Relaxed structures from a DFT study of interstitial O near the interface of SiO2 on 4H-SiC(1-100)

They can include metastable forms and reference structures, such as a clean host or a free molecule. Learned potentials proposed many of the starting structures, and made any amorphous part.

A periodic cell (C80H4O70Si112, charge -1, net moment 1 μB), relaxed in r2SCAN:
266
Lattice="12.3112 0 0 0 10.0772 0 -0.1149 0.7693 25.09" pbc="T T T"
Si 7.638 5.172 0.196
C 7.822 7.062 0.168
H 3.021 9.962 0.19
Si 4.525 5.177 0.304
Si 1.495 5.275 0.333
C 1.512 7.174 0.268
Si 10.751 5.129 0.362
C 10.774 7.019 0.356
Si 6.121 7.861 0.549
C 4.543 6.958 0.612
C 6.14 9.714 1.017
Si 3.02 2.739 1.146
C 9.163 4.533 1.146
C 6.119 4.562 1.104
Si 12.301 2.64 1.178
Si 6.141 2.716 1.185
Si 9.198 2.691 1.242
C -0.006 4.526 1.186
C 3.001 4.599 1.239
Si 3.031 7.732 1.236
Si 12.292 7.744 1.194
Si 9.226 7.75 1.176
C 3.039 9.605 1.228
C 9.194 9.647 1.163
C 12.234 9.622 1.206
Si 4.611 0.188 1.992
Si 7.639 0.169 2.04
C 4.57 2.089 2.003
Si 1.496 0.172 2.062
Si 10.718 0.176 2.098
C 1.523 2.056 2.053
C 7.658 2.068 2.088
C 10.753 2.072 2.091
Si 9.186 5.211 2.924
Si 6.128 5.266 2.893
C 6.157 7.117 2.9
C 9.221 7.106 2.939
Si 3.044 5.232 2.981
Si 12.288 5.193 2.961
C 3.026 7.118 3.009
C 12.29 7.093 2.96
Si 1.517 2.694 3.829
Si 4.583 2.706 3.795
Si 7.666 2.703 3.836
Si 10.748 2.698 3.846
C 4.597 4.592 3.816
C 7.66 4.588 3.816
C 10.735 4.585 3.829
Si 4.64 7.734 3.776
Si 7.646 7.725 3.785
Si 10.746 7.724 3.837
C 1.499 9.623 3.843
C 4.607 9.633 3.79
C 7.665 9.619 3.817
C 1.507 4.581 3.867
Si 1.504 7.736 3.868
C 10.737 9.614 3.857
Si 3.063 0.175 4.689
Si 6.131 0.179 4.69
Si 9.197 0.175 4.717
Si 12.28 0.178 4.728
C 3.054 2.072 4.703
C 6.123 2.076 4.694
C 9.21 2.073 4.73
C 12.285 2.074 4.725
Si 1.509 5.221 5.631
Si 4.6 5.23 5.583
Si 7.672 5.231 5.584
Si 10.744 5.223 5.603
C 1.507 7.114 5.646
C 4.603 7.124 5.593
C 7.69 7.121 5.597
C 10.754 7.113 5.619
Si -0.029 2.705 6.49
Si 3.054 2.704 6.469
Si 6.134 2.706 6.454
Si 9.217 2.705 6.494
C 3.062 4.594 6.503
C 6.132 4.593 6.47
C 9.214 4.594 6.493
C 12.273 4.593 6.513
Si -0.03 7.74 6.516
Si 3.07 7.739 6.488
Si 6.148 7.742 6.466
Si 9.214 7.742 6.491
C -0.027 9.628 6.506
C 3.057 9.629 6.479
C 6.142 9.632 6.475
C 9.217 9.631 6.5
C 4.599 2.078 7.329
Si 4.602 10.259 7.345
C 1.506 2.08 7.362
C 7.672 2.081 7.358
C 10.757 2.088 7.405
Si 1.517 10.262 7.369
Si 7.678 10.264 7.365
Si 10.754 10.267 7.392
Si 6.137 5.229 8.23
C 6.16 7.12 8.248
Si 3.067 5.226 8.282
Si 9.221 5.232 8.264
Si 12.271 5.228 8.288
C -0.03 7.121 8.305
C 3.073 7.12 8.282
C 9.226 7.125 8.278
Si 1.5 2.702 9.125
Si 4.607 2.709 9.075
Si 7.675 2.712 9.119
C 7.669 4.6 9.102
Si 4.638 7.736 9.138
C 4.611 9.621 9.12
C 7.693 9.638 9.146
Si 10.762 2.718 9.187
C 1.503 4.592 9.155
C 4.624 4.598 9.17
C 10.74 4.609 9.22
Si 1.526 7.747 9.157
Si 7.689 7.752 9.151
Si 10.742 7.753 9.191
C 1.514 9.634 9.156
C 10.766 9.642 9.178
C 3.067 2.053 9.912
C 6.123 2.076 9.96
C 9.207 2.084 10.024
Si 3.075 10.233 10.002
Si 6.142 10.269 9.99
Si 9.229 10.28 10.045
C -0.002 2.104 10.111
Si -0.011 10.277 10.079
Si 7.666 5.244 10.843
Si 1.502 5.244 10.916
C 1.534 7.135 10.939
C 4.684 7.122 10.928
C 7.699 7.142 10.942
Si 4.667 5.229 10.976
Si 10.736 5.267 11.02
C 10.73 7.16 11.004
Si 3.055 2.712 11.603
Si 6.085 2.685 11.708
C 3.055 4.597 11.741
Si 9.226 2.696 11.789
C 9.141 4.572 11.773
Si 3.13 7.706 11.77
Si -0.011 7.774 11.816
Si 6.191 7.81 11.83
C 3.091 9.578 11.791
C 6.155 9.684 11.762
C 9.24 9.704 11.842
Si 0.001 2.769 11.921
C 6.226 4.558 11.859
C -0.025 4.662 11.929
Si 9.194 7.826 11.876
C -0.001 9.638 11.882
C 1.63 2.072 12.638
C 4.533 2.099 12.585
C 7.621 2.126 12.628
Si 4.609 10.286 12.648
C 10.751 2.104 12.712
Si 1.586 10.248 12.672
Si 7.666 10.339 12.668
Si 10.784 10.311 12.788
O 8.723 4.949 13.147
O 3.314 6.93 13.22
O -0.049 7.118 13.323
Si 3.016 5.343 13.443
Si 7.18 4.454 13.516
O 6.399 7.507 13.464
O 8.995 7.574 13.511
Si 0.11 5.517 13.612
H 10.681 2.493 13.737
O 2.142 2.541 13.943
O 7.328 2.842 13.885
Si 3.787 2.786 14.116
H 4.642 9.833 14.054
O 1.592 5.262 14.195
O 7.628 9.735 14.186
O 1.743 9.804 14.22
O 4.033 4.413 14.319
Si 7.675 8.105 14.329
O 10.875 9.879 14.37
O 11.417 5.083 14.797
O 6.702 5.136 14.863
O 4.235 2.091 15.478
O 2.855 7.808 15.627
Si 1.82 9.061 15.643
O 7.683 7.837 15.924
Si 11.244 9.444 15.89
O 0.306 8.581 15.966
Si 11.364 4.703 16.367
Si 6.149 5.189 16.374
O 5.101 6.424 16.396
O 11.03 3.121 16.477
O 10.045 8.607 16.531
Si 4.022 7.557 16.733
O 2.355 10.126 16.755
O 11.489 0.634 16.856
Si 4.244 2.855 16.907
O 5.527 3.81 16.947
O 4.698 9.041 17.005
O 2.988 3.857 17.085
O 0.482 4.94 17.138
O 10.156 5.514 17.051
Si 8.589 8.393 17.187
O 7.446 5.321 17.283
Si 11.709 2.065 17.502
O 0.96 2.434 17.709
Si 3.691 10.158 17.691
Si 1.568 3.935 17.837
O 7.987 9.775 17.834
O 4.26 1.585 17.919
Si 8.843 5.601 17.993
O 3.195 7.145 18.071
O 8.715 7.21 18.326
O 11.073 2.241 18.97
O 8.982 4.446 19.131
O 3.363 9.568 19.162
O 1.867 4.343 19.369
Si 3.511 7.966 19.438
Si 8.212 10.3 19.387
O 9.774 9.864 19.574
O 8.023 1.87 19.718
O 5.081 7.578 19.688
O 7.213 9.33 20.245
Si 8.603 3.362 20.306
O 11.955 8.317 20.341
O 2.351 7.586 20.48
Si 11.309 2.281 20.578
Si 10.837 9.457 20.733
Si 6.13 8.218 20.769
Si 1.284 4.416 20.88
O 0.221 3.212 21.049
O 0.522 5.847 21.028
O 11.6 0.771 21.093
O 9.927 2.918 21.137
Si 0.841 7.439 21.058
O 7.743 4.333 21.335
O 6.83 6.917 21.459
O 5.04 9.1 21.58
O 9.847 8.966 21.896
O 2.505 4.189 21.952
Si 7.776 5.768 22.162
O 9.267 6.458 22.242
O 0.892 7.965 22.564
Si 9.51 7.883 23.024
Si 4.648 9.525 23.069
O 3.094 9.181 23.337
O 4.978 1.016 23.382
Si 2.775 4.509 23.525
O 7.372 5.481 23.71
Si 1.546 8.86 23.72
O 0.808 10.327 23.718
O 7.68 0.975 23.803
O 4.117 5.41 23.833
O 10.516 0.85 23.889
O 1.471 5.41 23.918
O 8.178 8.229 23.89
H 10.671 5.464 24.044
O 10.796 8.058 24.012
O 5.718 8.765 23.962
Si 6.19 1.306 24.439
Si 11.995 1.03 24.585
Si 9.09 1.21 24.592
O 2.854 3.24 24.579
O 6.086 2.899 24.747
O -0.094 2.65 24.785
O 9.133 2.828 24.829

A periodic cell (C80H4O70Si112), relaxed in r2SCAN:
266
Lattice="12.3112 0 0 0 10.0772 0 -0.1149 0.7693 25.09" pbc="T T T"
Si 4.566 5.327 0.158
C 1.457 7.219 0.22
C 4.621 7.242 0.18
H 3.031 10.077 0.178
Si 10.709 5.167 0.349
Si 1.476 5.329 0.296
C 10.647 7.064 0.33
O 7.666 7.53 0.61
C 6.112 4.606 0.998
Si 6.09 2.725 1.14
Si 3.025 2.838 1.119
C 9.132 4.557 1.122
Si 3.03 7.81 1.128
Si 9.189 2.727 1.243
Si 12.289 2.697 1.153
C 12.29 4.585 1.159
C 3.042 4.73 1.169
Si 12.242 7.794 1.166
Si 6.069 7.874 1.19
C 3.029 9.678 1.202
C 6.136 9.72 1.208
C 9.201 9.732 1.222
C 12.223 9.675 1.194
Si 9.233 7.887 1.251
Si 1.487 0.239 2.041
Si 4.563 0.267 2.045
C 1.522 2.134 2.024
C 4.539 2.155 2.012
Si 7.653 0.249 2.12
Si 10.737 0.247 2.12
C 7.627 2.127 2.077
C 10.752 2.126 2.086
Si 6.119 5.254 2.845
Si 9.165 5.246 2.888
Si 12.275 5.241 2.939
Si 3.041 5.294 2.936
C 12.268 7.143 2.932
C 3.037 7.183 2.92
C 6.112 7.16 2.91
C 9.201 7.157 2.949
Si 1.506 2.75 3.813
Si 4.563 2.757 3.802
Si 7.646 2.752 3.832
Si 10.739 2.752 3.841
C 1.506 4.639 3.833
C 4.587 4.645 3.79
C 7.639 4.641 3.797
C 10.718 4.637 3.809
Si 1.498 7.789 3.82
Si 4.572 7.794 3.816
Si 7.654 7.779 3.834
Si 10.744 7.773 3.848
C 1.49 9.678 3.824
C 4.578 9.685 3.82
C 7.66 9.665 3.865
C 10.734 9.662 3.867
Si 3.034 0.227 4.709
Si 6.112 0.229 4.72
Si 9.2 0.224 4.745
Si 12.276 0.226 4.733
C 3.035 2.123 4.701
C 6.106 2.123 4.694
C 9.195 2.121 4.72
C 12.278 2.123 4.715
Si 1.5 5.263 5.611
Si 4.586 5.264 5.576
Si 7.655 5.263 5.583
Si 10.731 5.262 5.592
C 1.502 7.158 5.605
C 4.583 7.16 5.59
C 7.664 7.154 5.6
C 10.742 7.152 5.615
Si 3.036 2.741 6.474
Si 6.118 2.74 6.463
Si 9.204 2.741 6.495
Si 12.272 2.743 6.488
C 3.049 4.631 6.489
C 6.116 4.628 6.462
C 9.2 4.63 6.48
C 12.264 4.632 6.495
Si 3.046 7.777 6.492
Si 6.126 7.78 6.481
Si 9.205 7.779 6.498
Si 12.276 7.777 6.508
C 3.038 9.666 6.487
C 6.124 9.667 6.488
C 9.209 9.667 6.512
C 12.277 9.665 6.505
C 4.582 2.111 7.33
C 1.492 2.113 7.362
C 7.659 2.112 7.356
C 10.746 2.121 7.399
Si 1.501 10.296 7.384
Si 4.582 10.292 7.362
Si 7.666 10.296 7.379
Si 10.747 10.299 7.404
Si 6.121 5.254 8.234
C 6.142 7.146 8.247
Si 3.053 5.252 8.279
Si 9.207 5.257 8.263
Si 12.261 5.255 8.281
C -0.038 7.148 8.291
C 3.057 7.147 8.275
C 9.211 7.151 8.271
Si 1.486 2.725 9.133
Si 4.591 2.731 9.084
Si 7.662 2.734 9.127
C 1.491 4.615 9.147
C 7.655 4.622 9.098
Si 4.62 7.759 9.145
C 4.594 9.643 9.128
Si 10.75 2.74 9.19
C 4.608 4.62 9.166
C 10.727 4.632 9.21
Si 1.512 7.77 9.161
Si 7.675 7.775 9.155
Si 10.732 7.776 9.188
C 1.5 9.657 9.163
C 7.679 9.66 9.15
C 10.756 9.665 9.183
C 3.051 2.072 9.917
C 6.108 2.094 9.962
C 9.195 2.104 10.025
Si 3.059 10.252 10.016
Si 6.128 10.287 10.002
C -0.016 2.122 10.113
Si -0.022 10.295 10.094
Si 9.216 10.298 10.054
Si 7.652 5.256 10.847
Si 1.491 5.257 10.916
C 1.522 7.148 10.938
C 4.668 7.134 10.928
C 7.685 7.154 10.935
Si 4.652 5.24 10.981
Si 10.724 5.279 11.018
C 10.718 7.172 10.993
Si 3.038 2.719 11.616
Si 6.07 2.693 11.718
C 3.04 4.607 11.745
Si 9.212 2.703 11.8
C 9.127 4.58 11.776
Si 3.116 7.718 11.778
Si -0.026 7.784 11.816
Si 6.178 7.818 11.831
C 3.078 9.588 11.799
C 6.142 9.692 11.769
C 9.225 9.713 11.844
Si -0.012 2.773 11.931
C 6.212 4.567 11.858
C -0.035 4.668 11.917
Si 9.182 7.836 11.871
C -0.013 9.646 11.892
C 4.518 2.106 12.592
C 7.606 2.127 12.637
C 1.614 2.067 12.655
C 10.738 2.105 12.722
Si 1.576 10.239 12.702
Si 4.596 10.293 12.659
Si 7.652 10.337 12.687
Si 10.768 10.309 12.8
O 8.705 4.956 13.149
O 3.298 6.944 13.23
O 12.238 7.115 13.315
Si 7.162 4.46 13.522
Si 3.006 5.352 13.453
O 6.39 7.495 13.456
O 8.988 7.566 13.499
Si 0.098 5.516 13.599
H 10.669 2.498 13.747
O 7.31 2.848 13.889
O 2.124 2.547 13.954
Si 3.77 2.787 14.128
H 4.632 9.834 14.062
O 1.577 5.27 14.19
O 1.751 9.734 14.235
O 7.617 9.71 14.199
O 4.017 4.413 14.327
Si 7.668 8.077 14.332
O 10.841 9.836 14.37
O 11.402 5.045 14.762
O 6.666 5.132 14.866
O 4.206 2.064 15.479
O 2.825 7.723 15.728
Si 1.791 8.981 15.666
O 7.678 7.751 15.915
O 0.268 8.486 15.934
Si 11.216 9.371 15.883
Si 11.369 4.627 16.322
O 11.073 3.036 16.401
Si 6.132 5.14 16.387
O 5.101 6.388 16.459
O 9.996 8.592 16.563
O 11.534 0.554 16.83
Si 4.017 7.51 16.82
O 2.3 10.055 16.783
Si 4.223 2.817 16.913
O 5.519 3.751 16.943
O 10.143 5.398 17.006
O 2.996 3.859 17.079
O 0.473 4.89 17.106
O 4.657 9.011 17.074
Si 8.559 8.255 17.218
O 7.44 5.228 17.282
Si 11.754 1.995 17.439
O 0.999 2.383 17.651
Si 3.625 10.12 17.732
Si 1.565 3.897 17.806
O 4.193 1.553 17.93
O 7.829 9.526 17.949
Si 8.852 5.45 17.975
O 3.284 7.09 18.21
O 8.753 7.058 18.331
O 11.119 2.163 18.907
O 9.006 4.236 19.053
O 3.278 9.555 19.215
O 1.831 4.289 19.349
O 9.742 9.742 19.516
Si 8.142 10.084 19.466
Si 3.486 7.973 19.558
O 7.978 1.66 19.69
O 5.011 7.728 20.015
O 12.01 8.203 20.113
Si 8.629 3.118 20.203
Si 11.354 2.141 20.51
O 7.207 9.189 20.499
O 2.33 7.528 20.579
Si 10.895 9.314 20.568
Si 1.249 4.342 20.855
O 0.225 3.102 21.036
O 0.474 5.766 21.021
Si 0.784 7.359 21.012
O 11.661 10.692 20.973
O 9.942 2.697 21.066
Si 6.217 7.986 21.069
O 7.757 4.029 21.234
O 6.941 6.545 21.296
O 9.994 8.692 21.728
O 2.476 4.164 21.933
Si 7.838 5.423 22.074
O 9.304 6.184 22.253
O 5.426 8.35 22.428
O 0.639 7.965 22.499
Si 9.503 7.697 22.853
O 2.946 8.995 23.153
O 8.027 8.165 23.398
Si 2.761 4.554 23.478
O 7.41 4.975 23.582
Si 1.401 8.827 23.622
Si 4.505 8.927 23.596
O 4.101 5.482 23.737
O 0.759 10.339 23.683
O 5.001 10.488 23.733
O 7.651 0.882 23.914
O 10.482 0.859 23.893
O 1.464 5.46 23.884
H 10.674 5.504 24.036
O 10.611 8.072 23.999
C 7.429 7.458 24.439
Si 6.166 1.129 24.579
Si 11.973 1.068 24.563
Si 9.076 1.233 24.621
O 2.871 3.312 24.562
O -0.114 2.688 24.765
O 5.945 2.733 24.762
O 9.099 2.848 24.831
Si 7.527 5.775 25.017

A periodic cell (C80H4O70Si112), relaxed in r2SCAN:
266
Lattice="12.3112 0 0 0 10.0772 0 -0.1149 0.7693 25.09" pbc="T T T"
C 7.88 7.092 0.084
Si 7.676 5.181 0.171
H 3.041 9.902 0.19
Si 10.795 5.134 0.346
C 10.844 7.027 0.327
C 1.662 7.194 0.305
Si 6.207 7.952 0.344
Si 1.545 5.303 0.372
Si 4.615 5.274 0.483
C 6.186 9.741 0.95
Si 3.076 2.78 1.148
C 6.183 4.538 1.132
C 9.191 4.543 1.123
Si 9.277 7.76 1.129
C 9.227 9.653 1.132
Si 0.024 2.651 1.169
Si 6.174 2.705 1.176
Si 9.227 2.699 1.222
C 0.027 4.538 1.192
Si 0.048 7.755 1.193
C 3.075 9.607 1.245
C 12.266 9.631 1.201
C 3.045 4.648 1.298
C 4.965 7.034 1.26
Si 3.159 7.748 1.381
Si 4.64 0.19 1.978
Si 7.671 0.179 1.998
C 1.562 2.071 2.038
C 4.606 2.088 2.006
Si 1.517 0.182 2.063
Si 10.741 0.181 2.083
C 7.687 2.064 2.07
C 10.776 2.078 2.074
C 5.853 6.994 2.785
Si 6.087 5.147 2.932
Si 9.168 5.202 2.903
C 9.159 7.1 2.884
Si 3.007 5.223 3.048
Si 12.269 5.19 2.968
C 12.248 7.091 2.953
C 2.942 7.106 3.101
Si 7.556 7.72 3.666
Si 1.504 2.685 3.831
Si 4.566 2.672 3.813
Si 7.657 2.681 3.829
Si 10.734 2.692 3.836
C 7.644 4.573 3.816
C 10.707 4.581 3.82
Si 10.695 7.721 3.816
C 1.471 9.624 3.842
C 4.587 9.613 3.786
C 7.621 9.601 3.764
C 10.711 9.608 3.837
C 4.56 4.546 3.855
C 1.472 4.568 3.891
Si 1.429 7.737 3.904
Si 4.509 7.719 3.876
Si 3.031 0.164 4.697
Si 6.107 0.163 4.686
Si 9.167 0.157 4.696
Si 12.249 0.175 4.726
C 3.032 2.053 4.708
C 6.113 2.056 4.691
C 9.191 2.057 4.715
C 12.264 2.067 4.717
C 7.598 7.107 5.5
Si 4.564 5.202 5.617
Si 7.635 5.213 5.58
Si 10.708 5.214 5.599
C 4.553 7.101 5.637
C 10.703 7.105 5.594
Si 1.467 5.211 5.653
C 1.451 7.105 5.668
Si 9.153 7.732 6.446
Si 3.022 2.689 6.477
Si 6.11 2.688 6.459
Si 9.187 2.693 6.489
Si 12.25 2.695 6.49
C 3.023 4.579 6.516
C 6.105 4.575 6.475
C 9.177 4.586 6.483
C 12.231 4.583 6.516
Si 3.013 7.727 6.518
Si 6.105 7.732 6.469
Si 12.226 7.732 6.524
C 3.024 9.615 6.48
C 6.112 9.618 6.466
C 9.174 9.617 6.474
C 12.245 9.62 6.499
C 4.571 2.066 7.326
Si 4.57 10.248 7.347
C 1.472 2.069 7.36
C 7.645 2.068 7.354
C 10.723 2.077 7.397
Si 1.478 10.252 7.372
Si 7.646 10.252 7.362
Si 10.714 10.256 7.386
Si 6.107 5.215 8.237
C 6.13 7.108 8.24
C 9.175 7.116 8.24
Si 3.031 5.214 8.297
Si 9.185 5.221 8.26
Si 12.233 5.219 8.293
C 3.032 7.108 8.295
C 12.236 7.111 8.303
Si 1.466 2.692 9.129
Si 4.577 2.698 9.078
Si 7.646 2.701 9.121
C 7.638 4.588 9.1
Si 4.606 7.726 9.141
Si 7.654 7.744 9.148
C 4.581 9.61 9.115
C 7.662 9.628 9.139
Si 10.729 2.708 9.186
C 1.465 4.583 9.157
C 4.593 4.588 9.17
C 10.703 4.6 9.215
Si 1.483 7.738 9.164
Si 10.696 7.744 9.179
C 1.479 9.624 9.153
C 10.729 9.632 9.168
C 3.034 2.044 9.909
C 6.093 2.067 9.958
C 9.176 2.074 10.021
Si 3.043 10.224 10
Si 6.112 10.26 9.991
Si 9.197 10.271 10.047
C -0.036 2.095 10.108
Si -0.046 10.268 10.079
Si 7.637 5.235 10.844
Si 1.469 5.236 10.922
C 1.499 7.127 10.941
C 4.657 7.114 10.925
C 7.67 7.134 10.935
Si 4.639 5.221 10.98
Si 10.705 5.259 11.019
C 10.692 7.152 10.99
Si 3.026 2.704 11.604
Si 6.056 2.678 11.71
C 3.025 4.59 11.739
Si 9.197 2.688 11.788
C 9.114 4.562 11.767
Si 3.1 7.701 11.767
Si -0.048 7.767 11.814
Si 6.164 7.803 11.832
C 3.063 9.571 11.784
C 6.127 9.676 11.759
C 9.213 9.697 11.842
Si -0.029 2.761 11.925
C 6.199 4.552 11.859
C 12.254 4.655 11.93
Si 9.164 7.819 11.874
C -0.031 9.63 11.881
C 1.601 2.063 12.64
C 4.503 2.091 12.582
C 7.592 2.119 12.626
Si 4.58 10.279 12.646
C 10.721 2.098 12.711
Si 1.561 10.238 12.674
Si 7.638 10.333 12.668
Si 10.759 10.306 12.796
O 8.702 4.942 13.14
O 3.291 6.927 13.214
O 12.216 7.109 13.318
Si 2.994 5.34 13.442
Si 7.16 4.449 13.517
O 6.378 7.502 13.463
O 8.971 7.566 13.506
Si 0.082 5.511 13.615
H 10.649 2.49 13.735
O 2.116 2.537 13.941
O 7.301 2.836 13.882
Si 3.762 2.783 14.116
H 4.614 9.822 14.05
O 1.569 5.265 14.188
O 7.603 9.729 14.184
O 1.742 9.785 14.215
O 4.013 4.41 14.312
Si 7.655 8.1 14.332
O 10.874 9.891 14.38
O 11.412 5.069 14.813
O 6.7 5.143 14.863
O 4.221 2.091 15.475
O 2.856 7.79 15.636
Si 1.827 9.049 15.645
O 7.681 7.841 15.927
Si 11.253 9.452 15.9
O 0.31 8.582 15.968
Si 11.386 4.704 16.388
Si 6.165 5.181 16.381
O 5.108 6.408 16.415
O 11.052 3.123 16.507
O 10.055 8.602 16.525
Si 4.028 7.544 16.739
O 2.367 10.117 16.752
O 11.502 0.635 16.879
Si 4.263 2.854 16.904
O 5.56 3.789 16.936
O 4.707 9.029 16.999
O 3.027 3.879 17.096
O 10.183 5.528 17.065
O 0.507 4.943 17.156
Si 8.601 8.394 17.181
O 7.469 5.313 17.282
Si 11.756 2.068 17.515
O 1.014 2.434 17.687
Si 3.706 10.154 17.681
Si 1.605 3.941 17.845
O 8.03 9.789 17.831
O 4.276 1.58 17.911
Si 8.863 5.608 17.993
O 3.207 7.142 18.088
O 8.72 7.217 18.326
O 11.171 2.277 19.003
O 9.015 4.46 19.138
O 3.39 9.57 19.16
O 1.912 4.332 19.385
Si 3.555 7.972 19.439
Si 8.289 10.308 19.377
O 9.858 9.886 19.548
O 8.101 1.871 19.732
O 5.135 7.586 19.657
O 7.306 9.32 20.24
Si 8.67 3.367 20.308
O 12.052 8.36 20.343
O 2.434 7.602 20.533
Si 11.397 2.321 20.61
Si 6.199 8.219 20.722
Si 10.916 9.488 20.712
Si 1.364 4.452 20.905
O 0.575 5.871 21.023
O 11.658 0.801 21.117
O 10.004 2.961 21.148
O 0.318 3.232 21.123
Si 0.908 7.457 21.072
O 7.786 4.32 21.343
O 6.872 6.915 21.44
O 5.118 9.137 21.518
O 9.914 8.963 21.855
O 2.619 4.336 21.979
Si 7.811 5.762 22.142
O 9.306 6.446 22.234
O 0.926 7.942 22.601
Si 9.559 7.885 22.972
Si 4.65 9.53 22.98
O 3.1 9.242 23.257
O 5.054 0.982 23.352
Si 2.87 4.666 23.555
O 7.391 5.485 23.697
Si 1.594 8.865 23.723
O 0.84 10.322 23.729
O 7.719 0.99 23.771
O 8.202 8.255 23.806
O 10.557 0.864 23.872
O 5.545 8.593 23.913
O 1.503 5.45 23.957
H 10.714 5.46 24.032
O 4.132 5.688 23.966
O 10.822 8.068 23.987
Si 6.239 1.36 24.395
Si 12.031 1.041 24.577
Si 9.132 1.225 24.564
O 2.998 3.365 24.571
O 6.101 2.938 24.715
O -0.052 2.66 24.777
O 9.154 2.84 24.807
